Calculated properties

crystal; symmetry; system; method; remark; result; lab value
Co1 Ti1; Pm-3m; (110) biaxial strain, ε = -1%; BEEF-vdW; -; magnetization M 0.44 μB/atom; -
Li1 Mg8 Pd2 Pt4 Zn1; P2/m; -; PET-MAD-S 1.6 (machine-learned potential); -; bulk modulus K 86 GPa; -
Ba4 Sr1 Te5; R-3m; -; r²SCAN; -; E_form -2.10 eV/atom; -
Ca1 Cu2 Ge1 S2 Te2; P1; -; GGA-PBEsol; -; E_form -0.56 eV/atom; -
Ba2 Lu2 O5; Ima2; (100) biaxial strain, ε = +0.75%; r²SCAN; doubtful; harmonic average of the effective mass of holes over crystal directions 0.905 m0; -
Cl1 Sc1 Se1; Pmmn; in the unit cell of ScSCl; r2SCAN+D3(BJ); -; "VRH shear modulus G 25.57 GPa; E_Hill 65.41 GPa; VRH Poisson's ratio 0.279"; -
Ge2 W1; I4/mmm; (001) biaxial strain, ε = +2.4%; r²SCAN; -; "a-axis length 3.403 angstrom; lattice parameter c 8.102 angstrom; ρ 11.65 g/cm3; mean NN distance 2.665 angstrom; minimum first-shell distance around Ge 2.629 angstrom; largest Ge–ligand distance in the first coordination shell 2.795 angstrom"; "Ge2 W1 (MoSi2 type, I4/mmm): a = 3.32, c = 8.192 Å (Ge-rich limit of homogeneity range, quenched from 77 kbar synthesis, X-ray powder diffraction); unstrained Ge2 W1 (MoSi2 type, I4/mmm): density 12.1 g/cm³ (X-ray density, Ge-rich limit of homogeneity range, X-ray powder diffraction)"
C1 F1 N1; I4mm; at 4 gigapascals; optB86b-vdW; -; computed lowest direct band-gap energy E_dir 6.207 eV; -
Cr3 N4 V4 W1; Amm2; in the unit cell of Nb4WCr3N4; WC; -; D(E) averaged from about 0.4 eV below to about 0.4 eV above EF 0.700 states/eV per atom; -
Al2 In1 Mn1; I4/mmm; -; r2SCAN-L; -; V/N 16.0 Å^3/atom; -
Ca5 Ga2 N4; Cmce; -; r²SCAN; -; E_form -0.94 eV/atom; -
Ag1 Al1 Pb1 Te4; I-4; -; GGA-PBEsol; -; D(E) averaged from about 0.2 eV below to about 0.2 eV above EF 0.174 states/eV per atom; -